compound & symmetry & system & method & remark & result & observed \\
\hline
Mg3IrO6 & R-3 & +2% biaxial strain in the (0001) plane, other dimensions held & DFT (r2SCAN) & - & theoretical band gap 0.00 eV & - \\
barium osmium fluoride (BaOsF₆) & R3̄m & - & r2SCAN+D3(BJ)-ATM & - & net magnetic moment 0.25 μB per atom & - \\
Zr3In2Ga & P4/mmm & - & hybrid DFT (HSE06) & - & formation energy -0.48 eV per atom & - \\
Mg2MnIBr5 & Cm & spins alternating (010) planes & MS0 & - & largest spin moment on one atom 4.528 μB & - \\
cobalt nickel zirconium silicide (CoNiZrSi₂) & F222 & - & hybrid DFT (HSE06) & - & theoretical band gap 0.00 eV & - \\
uranium cobalt silicide (UCo₂Si₂) & P4/nmm & - & DFT (r2SCAN) & doubtful: the cell isn't fully relaxed & density of states within about 0.2 eV of the Fermi level 0.946 states/eV per atom; spin polarisation near the Fermi level 24.24 %; largest spin moment on one atom 1.806 μB & - \\
CdGaBiSe & R3m & - & rSCAN & - & density of states within about 0.2 eV of the Fermi level 0.029 states/eV per atom & - \\
rubidium potassium manganese fluoride (RbKMnF₆) & F4̄3m & collinear uudd ordering & hybrid DFT (HSE06) & - & net magnetic moment 0.00 μB per atom & - \\
Mg₄Sb₂S & I4/mmm & - & DFT (r2SCAN) & - & formation energy -0.64 eV per atom & - \\
TiSiO₄ & Pmmm & -3% biaxial strain in (001), no Poisson relaxation & DFT (PBEsol) & doubtful & static dielectric constant 51.3 & Ti0.5Si0.5O2 (alloy): static permittivity = 23 (sol-gel film calcined at 600 C, 0.5 kHz to 13 MHz, approximate) \\
Ti₂Se₃Te & P6̄m2 & uniaxially strained by +2.4% along [0001] & rev-vdW-DF2 & - & volume 23.5 Å³ per atom & - \\
Mn₃Ag₂ intermetallic & I4/mmm & - & PET-OMat-S (machine-learned potential) & - & lowest optical phonon at the zone centre (negative if imaginary) 72.13 cm⁻¹ & - \\
Ru₂RhNi₂Ga₅ intermetallic & R3̄m & uniaxially strained by -0.5% along [0001] & DFT (LDA) & - & volume 12.5 Å³ per atom & - \\
AgNa4Cl5 & Immm & - & DFT (PBEsol) & - & bulk modulus 30 GPa & - \\
potassium cobalt oxide (K₄Co₇O₁₆) & P2₁ & - & CAM-B3LYP & - & net magnetic moment 0.41 μB per atom & - \\
Ge₇Si & P4̄m2 & +2% strain along [100], no Poisson relaxation & GFN1-xTB (tight binding) & - & energy relative to the unstrained cell 3.189 meV/atom; uniaxial stress, positive in tension 2.082 GPa & - \\
Mn₃Pb intermetallic & Pm3̄m & - & DFT (r2SCAN) & not the ground state & bulk modulus 65 GPa & - \\
HgCoC₄N₄Se₄ & I4̄ & biaxial ε∥ = -0.8%, (001) plane & hybrid DFT (HSE06) & doubtful: the k-points may have missed a band edge, or a crossing of bands & theoretical band gap 3.23 eV & - \\
niobium indium fluoride (NbInF₃) & Pm3̄m & - & DFT (PBEsol) & - & formation energy -1.66 eV per atom & - \\
Ni₂Au₃CuSn₆ intermetallic & P3̄1m & - & DFT (r2SCAN) & - & formation energy -0.17 eV per atom & - \\
C4H12Br6O4Ta2 & P-1 & - & rVV10 & - & theoretical smallest direct gap 2.438 eV & - \\
Lu₃PBi₂ & P3̄m1 & - & SevenNet-0 (machine-learned potential) & - & bulk modulus 68 GPa & - \\
indium gallium phosphide (In₃GaP₄) & R3̄m & 6 GPa & DFT (r2SCAN) & - & lattice constant a 3.744 Å; lattice constant c 36.76 Å; density 6.007 g/cm³; mean distance to the nearest neighbour 2.630 Å; shortest distance from Ga to its first shell of neighbours 2.552 Å; longest distance from Ga to its first shell of neighbours 2.552 Å & - \\
Ti₂CN & P3̄m1 & ordered, space group P3̄m1, 100% unlike pairs & DFT (r2SCAN) & - & lattice constant a 2.983 Å; lattice constant c 15.44 Å; density 5.101 g/cm³; mean distance to the nearest neighbour 2.143 Å & - \\
L12 Ni3Pt & Pm-3m & - & DFT (LDA) & doubtful & mean Fermi velocity 2.297 10⁵ m/s & - \\
thallium telluride (Tl₂Te) & P3̄m1 & +4.5% biaxial strain in (0001), no Poisson relaxation & hybrid DFT (HSE06) & doubtful: two programs disagree under PBEsol & theoretical band gap 0.70 eV & - \\
plutonium selenide (PuSe₂) & P4/nmm & biaxial ε∥ = +0.5%, (001) plane & DFT (r2SCAN) & - & volume 23.9 Å³ per atom & - \\
InAl₄P₄N & Imm2 & - & SOGGA11 & - & mean electron effective mass 0.35 electron masses & - \\
RhPt₈ intermetallic & I4/mmm & uniaxially strained by -1.5% along [001] & GFN1-xTB (tight binding) & - & volume 17.1 Å³ per atom & - \\
Ni₃Pt₄Cu intermetallic & P4/mmm & 5 GPa & DFT (PBEsol) & - & volume 12.7 Å³ per atom & - \\
Ti₃Co₂Au₃ intermetallic & P6̄2m & - & MACE-MPA-0 (machine-learned potential) & - & bulk modulus 154 GPa & - \\
Sn & P6₃/mmc & - & DFT (LDA) & - & density of states within about 0.2 eV of the Fermi level 0.061 states/eV per atom & - \\